DFT results

Crystal; Symmetry; System; Theory; WF [eV]
Mn₂CoAl₂B₂; #65; (111) slab; r2SCAN; 4.78